* CoVO<sub>4</sub> [C2/m, monoclinic]: r2SCAN (remark: doubtful) hole effective mass (harmonic mean over directions) 1.160 mₑ
* Ga<sub>6</sub>P<sub>5</sub>Sb [Cm, monoclinic]: r2SCAN hole effective mass (harmonic mean over directions) 0.208 mₑ
* ZrSnS<sub>4</sub> [C2/c, monoclinic]: rev-vdW-DF2 hole effective mass (harmonic mean over directions) 0.644 mₑ
* Fe1 O4 Rb2 Tl1 [#82]: r2SCAN (remark: not the ground state) hole effective mass (harmonic mean over directions) 0.726 mₑ, G<sub>VRH</sub> 11.69 GPa, polycrystalline Young's modulus (Hill) 32.50 GPa, C<sub>11</sub> 108.4 GPa, C<sub>12</sub> 38.20 GPa, C<sub>13</sub> 40.77 GPa
* SrAg<sub>2</sub>Te<sub>2</sub> [P-3m1, trigonal]: r2SCAN+SOC hole effective mass (harmonic mean over directions) 0.224 mₑ
* ScSbSe<sub>2</sub>Te [Cm, monoclinic]: rVV10 hole effective mass (harmonic mean over directions) 0.266 mₑ, G<sub>VRH</sub> 20.18 GPa, polycrystalline Young's modulus (Hill) 50.72 GPa, Voigt-Reuss-Hill Poisson ratio ν<sub>VRH</sub> 0.257
* InGaCrAlO6 [R3]: OFR2 hole effective mass (harmonic mean over directions) 3.938 mₑ, largest atomic spin magnetic moment 2.794 μB, enthalpy of mixing ΔH<sub>mix</sub> from the R3 end members In<sub>2</sub>CrAlO<sub>6</sub> and Ga<sub>2</sub>CrAlO<sub>6</sub> 15.77 meV atom⁻¹
* Ir<sub>4</sub>Bi<sub>4</sub>TeS<sub>3</sub> [R3, rhombohedral]: PBEsol hole effective mass (harmonic mean over directions) 0.330 mₑ, enthalpy of mixing ΔH<sub>mix</sub> from the P213 end members IrBiTe and IrBiS 46.83 meV atom⁻¹